{"formula": "Fe3SO6", "sg": "R3, rhombohedral", "case": "at 15 GPa", "xc": "HSEsol", "maximum spin magnetic moment on a single atom [Bohr magnetons]": 4.029}
{"formula": "K4Cd2CS2", "sg": "P4/mmm, tetragonal", "case": "at 0.5 GPa", "xc": "r²SCAN", "atomic volume [Å3/atom]": 26.4}
{"formula": "AuNiSe2", "sg": "Amm2, orthorhombic", "case": "at 6 GPa", "xc": "GGA-PBEsol", "density of electronic states g(E) within roughly 0.4 eV on either side of the Fermi level [states/eV per atom]": 0.660}
{"formula": "GeBiSbS4", "sg": "R3m, rhombohedral", "xc": "DFT-LDA", "remark": "doubtful: the gap is so narrow that the bands may be inverted", "CBM effective mass [m₀]": 0.18}